Simulation summary

* gamma-Au$_{5}$Zn$_{8}$, (1 1 0) facet, terminated by Au$_{4}$Zn$_{4}$ over Zn: DFT (r2SCAN) E$_{vac}$ − E$_{F}$ 4.72 eV